Calculated properties

- N₂H₄(ads) → NH₂NH(ads) + H(ads) on Mo(110) at a Br precoverage of 3.6 nm⁻², 1.12 nm² surface supercell: optB88-vdW//rev-vdW-DF2 (remark: not checked against measurements) reaction energy (each species adsorbed separately) -0.99 eV
- dissociation of adsorbed CH₂OH into adsorbed HCHO and H on Rh(211): rev-vdW-DF2 (remark: not checked against measurements) reaction energy (each species adsorbed separately) -0.22 eV
- non-crystalline SiO₂ with 4.1 surface OH groups per square nanometer, reaction O-H* + HfCp(NMe2)3 → O-Hf(C5H5)(NMe2)2* + HNMe2 (HfCp(NMe2)3 = (cyclopentadienyl)tris(dimethylamido)hafnium) at a full inhibitor layer of acetic acid (bound by AcOH + OH* → C2H3O2* + H2O; 3.4 per nm²), 1.45 nm² surface unit cell: rev-vdW-DF2//r2SCAN+rVV10 (remark: not checked against measurements; one patch of a glass that a learned potential made; the slab has a lower form) reaction energy (from the separated reactants to the adsorbed products) 0.07 eV, reaction energy (from the separated reactants to the separated products) -0.13 eV
- elementary step CH₂NH₂* → CH₂NH* + H* at the Al/Co-terminated (110) surface of CoAl: optB88-vdW//rev-vdW-DF2 (remark: not checked against measurements) reaction energy (each species adsorbed separately) -0.74 eV
- W(CH₃C(CH₂)(CH₃)N)((CH₃)₃CN)* → W((CH₃)₃CN)* + CH₃C(CH₂)(CH₃)N* on the W(110) surface: RPBE//rev-vdW-DF2 (remark: this method puts whole depositions too far uphill; a ligand is bound by another atom than usual; a bond is so stretched that an adsorbate may be little more than its pieces) reaction energy (each species adsorbed separately) -0.37 eV
- the reaction Ti(CH3)* + H* → Ti* + CH4* on Si-terminated TiSi(210) (axes b < c < a): rev-vdW-DF2 (remark: this method puts whole depositions too far uphill) reaction energy (each species adsorbed separately) 0.32 eV
- amorphous HfO2 with 6.7 OH per nm², reaction C6H6N* + H* → aniline at a full inhibitor layer of aniline (bound by aniline + OH* → C6H6N* + H2O; 4.2 per nm²), 1.19 nm² cell: r2SCAN+rVV10 (remark: this method missed its lab check on layers' densities and losses; one patch of a glass that a learned potential made; other bonds change too) reaction energy (to the separated products) 1.11 eV, desorption energy of the gaseous product 1.49 eV
- dissociation of adsorbed CH₃C(CH₂)CH₃ into adsorbed CH₃C(CH)CH₃ and H on Ru(0001): r2SCAN+rVV10//rev-vdW-DF2 (remark: not checked against measurements) reaction energy (each species adsorbed separately) -0.40 eV
- amorphous Si3N4 with 4.3 NH2 and 4.3 NH per nm², reaction N-H* + HfCp(NMe2)3 → N-Hf(C5H5)(NMe2)2* + HNMe2 (HfCp(NMe2)3 = (cyclopentadienyl)tris(dimethylamido)hafnium) at a full inhibitor layer of 1,2,4-triazole (bound by triazole + NH2* → C2H2N3* + NH3; 3.4 per nm²), less one molecule per cell,, 1.16 nm² cell: HSE06-D3(BJ)//r2SCAN+rVV10 (remark: not checked against measurements; its edge-sharing tetrahedra may be unusually reactive; one patch of a glass that a learned potential made; the slab has a lower form) reaction energy (from the separated reactants to the adsorbed products) 0.20 eV, reaction energy (from the separated reactants to the separated products) -0.08 eV
- surface reaction TiCl₂(ads) → TiCl(ads) + Cl(ads) on C49-TiSi₂(021) with Si termination (lattice parameters a < c < b): r2SCAN+rVV10//rev-vdW-DF2 (remark: this method puts whole depositions too far uphill) reaction energy (each species adsorbed separately) -0.40 eV
- Cu2O(100) with 5.6 bridging OH per nm² (a model of copper's native oxide), reaction O-H* + Ru(tmm)(CO)3 → O-Ru(CO)3(tmm·H)* (Ru(tmm)(CO)3 = tricarbonyl(trimethylenemethane)ruthenium) at a full inhibitor layer of aniline (bound by aniline + OH* → C6H6N* + H2O; 4.2 per nm²), less one molecule per cell,, 1.43 nm² cell: optB88-vdW//r2SCAN+rVV10 (remark: not checked against measurements) reaction energy (from the separated reactants to the adsorbed products) 0.40 eV
- reaction Ti(N(CH3)2)2(NH2)* + H* → Ti(N(CH3)2)(NH2)* + HN(CH3)2* on N/Ti-terminated TiN(100): r2SCAN+rVV10//rev-vdW-DF2 (remark: this method puts whole depositions too far uphill) reaction energy (each species adsorbed separately) 0.28 eV
- NH₃_ads → NH₂_ads + H_ads on silicon-terminated NiSi₂(111): RPBE//rev-vdW-DF2 (remark: not checked against measurements) reaction energy (each species adsorbed separately) -0.27 eV
- reaction Al(N(CH3)2)(Me-amd)* → Al(N(CH3)2)* + Me-amd* on Al-terminated θ-CuAl2(001), Me-amd: N,N'-dimethylacetamidinate: optB88-vdW//rev-vdW-DF2 (remark: this method puts whole depositions too far uphill) reaction energy (each species adsorbed separately) -0.09 eV
- Ti–Cl bond cleavage in adsorbed TiCl, leaving Ti* and Cl*, on Al₃Ti(110) with Al termination: r2SCAN+rVV10//rev-vdW-DF2 (remark: this method puts whole depositions too far uphill) reaction energy (each species adsorbed separately) 1.03 eV
- Re(0001) with 1.0 F/nm² on the terrace, etch step *Re + *F → ReF(g) (the Re is an adatom, and takes F from the terrace), surface unit cell of 1.05 nm²: rev-vdW-DF2//r2SCAN+rVV10 (remark: not checked against measurements; the open-shell product is less sure) reaction energy (to the separated products) 6.33 eV, desorption energy of the gaseous product 7.38 eV